ordered MnGaAl0.5In0.5 (space group No. 38) by AM05 (remark: doubtful: it includes the strain energy of another functional's geometry) -> energy of mixing from MnGaAl and MnGaIn in the Amm2 structure 18.08 meV/atom